formula, space group, case, theory, remark, result, lab value
Cd2B2O5, P-1, +1.5% biaxial strain in the (010) plane, PET-OMAD-S (machine-learned potential), -, E(ε) − E(0) 2.489 meV/atom; mean biaxial stress (tension positive) 2.216 GPa, -
rhombohedral Co1 Ge4 Ni1, "R-3m, rhombohedral", -, PET-OMat-S (machine-learned potential), -, single-crystal elastic constant C44 36.74 GPa; polycrystalline Poisson's ratio ν (Hill average) 0.377; polycrystalline longitudinal elastic wave velocity v_l 4.755 km s⁻¹; v_t (polycrystal) 2.114 km s⁻¹; θ_D from elastic constants 286.3 K, -
Cs2AuSbCl6, P4/mmm, -, PET-MAD-S 1.6 (machine-learned potential), without LO-TO splitting, highest phonon wavenumber at q = 0 (without LO–TO splitting) 238 1/cm, -
cubic ordered Cs0.5Rb0.5TlCl3, "F-43m, cubic", -, LAK, doubtful: it includes the strain energy of another functional's geometry, E_f -1.58 eV/atom, -
monoclinic In1 N3 Sc2, "C2/m, monoclinic", ordered C2/m structure with 39% unlike-atom pairs, SevenNet-l3i5 (machine-learned potential), -, E_f -1.20 eV/atom, -
SnSe2, -, sheet, HSE, -, calculated band gap 1.45 eV, -
monoclinic In1 N6 Sc2 Y3, "Pm, monoclinic", -, GGA-PBEsol, -, lattice parameter a 5.763 Å; b-axis lattice constant 3.329 Å; lattice constant c 8.138 Å; mass density 5.908 g/cm3; mean nearest-neighbour (NN) spacing 2.290 Å; conventional unit cell angle β 90.65 °, -
tetragonal C2 Ta1 Ti1, "P4/mmm, tetragonal", +2% uniaxial deformation along [100], GGA-PBEsol, without LO-TO splitting, highest phonon wavenumber at q = 0 (without LO–TO splitting) 644 1/cm, -
cubic Al3 Rh1, "Pm-3m, cubic", -, WC, -, bulk elastic modulus 146 GPa, -
trigonal ordered In0.5Ga0.5Sb, "P3m1, trigonal", +2% biaxial strain parallel to (0001), GGA-PBE, -, E(ε) − E(0) 6.977 meV/atom; mean biaxial stress (tension positive) 1.609 GPa, -
CrVO4, Cmmm, started as Cmmm, GGA-PBE, -, net magnetization 0.50 μB/atom, -
rhombohedral C5 Ti8, "R-3m, rhombohedral", "(0001) in-plane biaxial strain of -3.6%, no out-of-plane cell relaxation", RPBE, -, density of states within about 0.4 eV of the Fermi energy 0.494 states/eV per atom, -
AuAl, Pnma, -, GGA-PBE, -, calculated band gap 0.00 eV, "AuAl (phase not stated): band gap = 0 eV (metallic, no gap)"
TiGeO4, Pnc2, -, GGA-PBE, -, mass density 5.090 g/cm3; mean nearest-neighbour (NN) spacing 1.887 Å; lattice parameter a 4.892 Å; b-axis lattice constant 4.517 Å; lattice constant c 5.447 Å; mean distance between the titanium site and the 6 closest atoms 1.987 Å, -
trigonal Co2 Pd1, "P-3m1, trigonal", +0.75% uniaxial deformation along [0001], MEAM (force field), -, E(ε) − E(0) 0.644 meV/atom; uniaxial normal stress (compression negative) 2.228 GPa, -
monoclinic ordered GaAs0.75Sb0.25, "Cm, monoclinic", -, RPBE+D3, doubtful: it includes the strain energy of another functional's geometry, E_f -0.28 eV/atom, -